Computed values

Within rev-vdW-DF2//r2SCAN+rVV10, the etch step (*Ge)SiCl3 + Cl(g) → *Ge• + SiCl4(g) (Cl• breaking the last Si-Ge back bond, from the Si side) on (111) surface of germanium with one H atop every top-layer Ge atom (simulation cell with a 1.25 nm² cross-section parallel to the surface) (remark: r2SCAN+rVV10 missed its lab check on barriers; its electronic state is in doubt; no saddle was found; semilocal DFT tends to lower or remove radicals' barriers) is found to have an overall energy barrier, desorption included (largest energy rise from any state to any later state) of 0.26 eV.
Within r2SCAN+rVV10, the etch step *RuF4 + *F → RuF5(g) (the Ru is an adatom, and takes F from the terrace) on (110) surface of RuAl with 9.0 terrace F per nm² (simulation cell with a 1.00 nm² cross-section parallel to the surface) (remark: not checked against measurements; includes a rearrangement of the surface; its electronic state is in doubt; other bonds change too; r2SCAN+rVV10's magnetism here may be an artefact; the open-shell product is less sure) is found to have an overall energy barrier, desorption included (largest energy rise from any state to any later state) of 6.81 eV.
Within HSE06-D3(BJ)//r2SCAN+rVV10, the reaction N-Ta(NtBu)(NEt2)2* + N2H4 → N-Ta(NtBu)(NEt2)(NHNH2)* + HNEt2 (co-reactant's ligand exchange; following N-H* + Ta(NtBu)(NEt2)3 → N-Ta(NtBu)(NEt2)2* + HNEt2; the grafted Ta is bonded to one NH of the surface) on β-Si3N4(0001) with 6.0 NH2 and 6.0 NH per nm² (1.50 nm² cell) (remark: r2SCAN+rVV10 missed its lab check on barriers; a higher saddle may lie on the way; includes a rearrangement after desorption) is found to have an overall activation energy (maximum energy increase from any state to any later state, including desorption) of 1.06 eV.
Within HSE06-D3(BJ)//r2SCAN+rVV10, the etch step *Ge + *OH + HBr(g) → *Ge-Br + H2O(g) (HBr turning OH into H2O; once the site has reacted with 1 HBr) on clean rutile-type GeO2(110) (computational cell spanning 1.07 nm² in the surface plane) (remark: not checked against measurements; a better way to the gas may need less; sensitive to the slab's thickness) is found to have an overall activation energy (maximum energy rise from any state to any later state, desorption included) of 2.07 eV.
The ligand transfer F* + SiCl2(CH3)2 → Cl* + SiFCl(CH3)2, which hands Cl to the added Ga atom (originally bonded to 6 F) on GaF3(01-12) carrying one additional GaF3 formula unit (simulation cell with a 2.01 nm² cross-section parallel to the surface) was studied in rev-vdW-DF2//r2SCAN+rVV10 (remark: r2SCAN+rVV10 missed its lab check on barriers; a bond has opened before the start, over an unknown barrier; a higher saddle may lie on the way; a more strongly bound state lies off this path; includes a rearrangement after desorption; the barrier may be largely the molecule's release from another site), where its overall energy barrier, desorption included (largest energy rise from any state to any later state) equals 1.12 eV.
The etch step *HfF4 + *O + HF(g) + HF(g) → *HfF4-F + *O-H + HF(g) (HF splitting its H-F bond over HfF4 and O, with a second HF as the proton's relay) on fluorinated monoclinic HfO2(-111), with 18.3 F per nm² (at a site where one Hf atom starts bonded to O at 1.96, O at 1.98, O at 2.22, F at 2.01, F at 2.05, F at 2.14, F at 2.34 Å, 1.31 nm² cell) was studied in RPBE//r2SCAN+rVV10 (remark: not checked against measurements; a better way to the gas may need less; the surface is metastable, as it has a lower form), where its overall energy barrier, desorption included (largest energy rise from any state to any later state) equals 1.62 eV.
Within BEEF-vdW on rescaled rev-vdW-DF2 geometries, outward diffusion of F at the stepped Ir(211) surface (the most weakly bound atom of an adsorbed layer of 9.6 F atoms/nm² (7 per cell), with the others left on the surface, from its most stable site 2.15 to 4.3 Å deep to that up to 2.15 Å deep) (remark: not checked against measurements; the saddle leads to a state with a displaced host atom) is found to have an E_a (overall, without ZPE) of 0.05 eV.
Within RPBE//r2SCAN+rVV10, the etch step (*O)2SiF2 + HF(g) + H2O(g) → (*O)SiF3 + *OH + H2O(g) (HF breaking the Si-O back bond, with H2O as the proton's relay; once the site has reacted with 1 HF) on amorphous SiO2 terminated with free OH groups at 1.4 per nm² (at the Si atom initially bonded to two F (1.58, 1.58 Å) and two O (1.59, 1.60 Å), 1.60 Å bond cleaved, 1.45 nm² surface cell) (remark: r2SCAN+rVV10 missed its lab check on barriers; a better way to the gas may need less; a higher saddle may lie on the way; one patch of a glass that a learned potential made; one site of one small amorphous model; the saddle covers only a later part of the step; the saddle may be that of another motion; the surface is metastable, as it has a lower form) is found to have an overall activation energy (maximum energy rise from any state to any later state, desorption included) of 0.64 eV.
F out-diffusion at the Nb(110) surface (1.6 F atoms/nm², from the lowest-energy site at a depth of 2.15–4.3 Å to the lowest-energy site within 2.15 Å below the surface) was studied in RPBE on rescaled rev-vdW-DF2 geometries (remark: not checked against measurements), where its E_a (overall, without ZPE) equals 0.80 eV.
Within r2SCAN+rVV10 on rescaled rev-vdW-DF2 geometries, the outward O diffusion step at the NiSi(010) surface terminated by Ni and Si (in the b < a < c setting, O surface density 1.7 atoms/nm², from the most stable site in the top 2.15 Å to the most stable adsorbed site) (remark: not checked against measurements; a whole plane shifted sideways, so it may depend on the slab's size; a lower route may have been missed) is found to have an E_a (overall, without ZPE) of 0.57 eV.
Within r2SCAN+rVV10 on rescaled rev-vdW-DF2 geometries, N diffusion into the stepped Rh(211) surface (most weakly bound N adatom at a coverage of 5.6 atoms/nm² (4 per cell), the rest remaining adsorbed, from its most stable surface site to its most stable subsurface site within 2.15 Å of the surface) (remark: not checked against measurements; the slab may have a lower magnetic state; metastable, as a structure with two adatoms bonded lies lower) is found to have an E_a (overall, without ZPE) of 1.03 eV.
O diffusion away from the bulk at the Si-terminated ZrSi2(021) surface (axes c < a < b, the most weakly bound atom of an adsorbed layer of 9.8 O atoms/nm² (6 per cell), with the others left on the surface, from its most stable site up to 2.58 Å deep to that on the surface) was studied in BEEF-vdW on rescaled rev-vdW-DF2 geometries (remark: not checked against measurements; metastable, as a structure with a displaced host atom lies lower; magnetic, but relaxed without spin), where its E_a (overall, without ZPE) equals 0.29 eV.
Within RPBE on rescaled rev-vdW-DF2 geometries, the outward P diffusion step at the Ti5Si3(0001) surface terminated by Si and Ti (P coverage 2.1 nm⁻², lowest-energy subsurface site (depth ≤ 2.15 Å) → lowest-energy adsorption site) (remark: not checked against measurements) is found to have an E_a (overall, without ZPE) of 2.61 eV.
Within rev-vdW-DF2, inward diffusion of Cl at the Al/Ni-terminated NiAl(110) surface (1.4 Cl atoms/nm², from its most stable site on the surface to that 2.15 to 4.3 Å deep) (remark: not checked against measurements; the saddle leads to a state with a displaced host atom) is found to have an E_a (overall, without ZPE) of 6.66 eV and a ZPE(TS) − ZPE(IS) of 0.01 eV.
Within ωB97M-V//r2SCAN+rVV10, the ligand transfer F* + Sn(acac)2 → acac* + SnF(acac), which hands acac to a top Al atom (originally bonded to 5 F) on AlF3 (amorphous) (simulation cell with a 1.39 nm² cross-section parallel to the surface) (remark: r2SCAN+rVV10 missed its lab check on barriers; a higher saddle may lie on the way; a lower path may exist; a more strongly bound state lies off this path; one site of one small amorphous model; the barrier may be largely the molecule's release from another site; the saddle may be that of another motion) is found to have an overall energy barrier, desorption included (largest energy rise from any state to any later state) of 2.27 eV.
outward B transport at the MnP-type RhSi(011) surface terminated by Si (in the b < a < c setting, B surface density 1.3 atoms/nm², from the most stable site in the top 2.15 Å to the most stable adsorbed site) was studied in r2SCAN+rVV10 on rescaled rev-vdW-DF2 geometries (remark: not checked against measurements; metastable, as a structure with a displaced host atom lies lower), where its E_a (overall, without ZPE) equals 0.73 eV.
Within r2SCAN+rVV10, the etch step *Zr + *OH + HCl(g) → *Zr-Cl + H2O(g) (HCl turning OH into H2O; once the site has reacted with 1 HCl) on monoclinic ZrO2 (001) surface without adsorbates (computational cell spanning 1.07 nm² in the surface plane) (remark: not checked against measurements; a higher saddle may lie on the way; a lower path may exist; includes a rearrangement after desorption; the reference surface relaxed to a lower form; the surface is metastable, as it has a lower form) is found to have an overall activation energy (maximum energy rise from any state to any later state, desorption included) of 0.51 eV.
Within ωB97M-V//r2SCAN+rVV10, the ligand transfer Cl* + Hacac → acac* + HCl, which hands acac to a top Ga atom (originally bonded to 3 N and 2 Cl) on (0001) surface of GaN with an Cl : top-Ga ratio of 3 : 4 (simulation cell with a 1.05 nm² cross-section parallel to the surface) (remark: r2SCAN+rVV10 missed its lab check on barriers; a higher saddle may lie on the way; includes a rearrangement after desorption; other bonds change too; the polar slab has an unscreened field) is found to have an overall energy barrier, desorption included (largest energy rise from any state to any later state) of 0.70 eV.
Within r2SCAN+rVV10 on rescaled rev-vdW-DF2 geometries, C migration toward the surface in the Al-terminated γ-TiAl(110) slab (indices of the four-atom cell, 1.5 C atoms/nm², from its most stable site up to 2.15 Å deep to that on the surface) (remark: not checked against measurements; the slab may have a lower magnetic state) is found to have an E_a (overall, without ZPE) of 2.42 eV.
The reaction N-H* + SiH2(NEt2)2 → N-SiH2(NEt2)* + HNEt2 (first ligand exchange) on TiN(111) capped by a complete NH layer occupying the next N layer's sites (cell cross-section 0.93 nm² parallel to the surface) was studied in r2SCAN+rVV10 (remark: this method missed its lab check on barriers; a higher saddle may lie on the way; the path ends above the lowest product, and the step's own rise may be far lower), where its overall activation energy, largest rise from any state to a later one, with desorption included equals 1.25 eV.
Within HSE06-D3(BJ)//r2SCAN+rVV10, the ligand transfer F* + SiCl2(CH3)2 → Cl* + SiFCl(CH3)2, which hands Cl to the added Zn atom (originally bonded to 5 F) on ZnF2(110) carrying one additional ZnF2 formula unit (simulation cell with a 1.65 nm² cross-section parallel to the surface) (remark: r2SCAN+rVV10 missed its lab check on barriers; the product has a lower form) is found to have an overall energy barrier, desorption included (largest energy rise from any state to any later state) of 1.20 eV.
Within r2SCAN+rVV10, the reaction NH3(g) + C2H5* → NH2* + C2H6(g) (exchange with a surface group; the molecule's H atom bonds to the surface group's C atom, and the rest of the molecule stays on the surface) at a surface In atom on otherwise clean InN(11-20) surface (H on an adjacent N, 1.40 nm² surface cell) (remark: not checked against measurements; the barrier may be largely the molecule's release from another site; the path ends above the lowest product, and the step's own rise may be far lower) is found to have an overall activation energy, largest rise from any state to a later one, with desorption included of 1.78 eV.
inward diffusion of F at the Si-terminated Mo3Si(110) surface (the most weakly bound atom of an adsorbed layer of 10.3 F atoms/nm² (7 per cell), with the others left on the surface, from its most stable site on the surface to that up to 2.15 Å deep) was studied in rev-vdW-DF2 (remark: not checked against measurements; metastable, as a structure with another adatom moved lies lower; the saddle leads to a state with another adatom moved), where its E_a (overall, without ZPE) equals 5.04 eV, its ZPE(TS) − ZPE(IS) equals 0 eV and its frequency factor at 300 °C equals 2.3e+12 s⁻¹.
Within ωB97M-V//r2SCAN+rVV10, the reaction O-H* + GaBr3 → O-GaBr2* + HBr (first ligand exchange) on β-phase Ga2O3(010) surface after hydroxylation, with areal densities of 5.8 nm⁻² for terminal OH and 5.8 nm⁻² for bridging OH (cell cross-section 1.37 nm² parallel to the surface) (remark: r2SCAN+rVV10 missed its lab check on barriers; a lower path may exist; the path ends above the lowest product, and the step's own rise may be far lower; the saddle may be that of another motion) is found to have an overall activation energy, largest rise from any state to a later one, with desorption included of 1.21 eV.
inward diffusion of F at the Ru/Si-terminated CsCl-type RuSi(110) surface (the most weakly bound atom of an adsorbed layer of 5.5 F atoms/nm² (4 per cell), with the others left on the surface, from its most stable site on the surface to that 2.15 to 4.3 Å deep) was studied in r2SCAN+rVV10 on rescaled rev-vdW-DF2 geometries (remark: not checked against measurements; metastable, as a structure with another adatom moved lies lower; a lower route may have been missed; a lower minimum on the outer side makes the barrier from there higher; the saddle leads to a state with a displaced host atom; the saddle leads to a state with another adatom moved), where its E_a (overall, without ZPE) equals 4.99 eV.
Within rev-vdW-DF2//r2SCAN+rVV10, the etch step *TaBr + *Br → TaBr2(g) (the Ta is an adatom, and takes Br from the terrace) on Br-covered Ta(110) (3.3 Br atoms per nm² on the terrace) (simulation cell with a 1.23 nm² cross-section parallel to the surface) (remark: not checked against measurements; its electronic state is in doubt; the open-shell product is less sure; the saddle may be that of another motion) is found to have an overall energy barrier, desorption included (largest energy rise from any state to any later state) of 5.79 eV.
Within r2SCAN+rVV10 on rescaled rev-vdW-DF2 geometries, inward diffusion of N at the Al-terminated Al3Ti(110) surface (1.4 N atoms/nm², from its most stable site up to 2.15 Å deep to that 2.15 to 5 Å deep) (remark: not checked against measurements) is found to have an E_a (overall, without ZPE) of 1.68 eV.
inward diffusion of O at the W(100) surface (1.2 O atoms/nm², from its most stable site up to 2.15 Å deep to that 2.15 to 4.3 Å deep) was studied in RPBE on rescaled rev-vdW-DF2 geometries (remark: the same calculation in rev-vdW-DF2 missed its lab check), where its E_a (overall, without ZPE) equals 0.49 eV.
The reaction Cl(g) + H* → HCl(g) (abstraction by a radical) at a surface Ge atom on hydrogen-terminated Ge(001)-2×1 surface (cell cross-section 2.56 nm² parallel to the surface) was studied in HSE06-D3(BJ)//r2SCAN+rVV10 (remark: r2SCAN+rVV10 missed its lab check on barriers; no saddle was found; the barrier from the intact adsorbed state is unknown; the path is probably at a poor site), where its overall activation energy, largest rise from any state to a later one, with desorption included equals 0.28 eV.
Within HSE06-D3(BJ)//r2SCAN+rVV10, the ligand transfer F* + GaCl3 → Cl* + GaFCl2, which hands Cl to a top In atom (originally bonded to 3 O and 3 F) on fluorinated In2O3(111) surface of the bixbyite phase at a F coverage of 3.4 nm⁻² (simulation cell with a 1.78 nm² cross-section parallel to the surface) (remark: r2SCAN+rVV10 missed its lab check on barriers; a higher saddle may lie on the way; a more strongly bound state lies off this path; the reagent may bind far more strongly at the surface's O) is found to have an overall energy barrier, desorption included (largest energy rise from any state to any later state) of 2.36 eV.
inward O diffusion at Pt(111) (most weakly bound O adatom at a coverage of 4.2 atoms/nm² (2 per cell), the rest remaining adsorbed, from its most stable surface site to its most stable subsurface site within 2.15 Å of the surface) was studied in r2SCAN+rVV10 on rescaled rev-vdW-DF2 geometries (remark: not checked against measurements), where its E_a (overall, without ZPE) equals 1.54 eV.
Within r2SCAN+rVV10, the ligand transfer F* + HBr → Br* + HF, which hands Br to a top Zr atom (originally bonded to 6 F) on β-ZrF4 (100) surface (simulation cell with a 1.54 nm² cross-section parallel to the surface) (remark: this method missed its lab check on barriers; a barrierless path may exist; a more strongly bound state lies off this path) is found to have an overall energy barrier, desorption included (largest energy rise from any state to any later state) of 0.88 eV.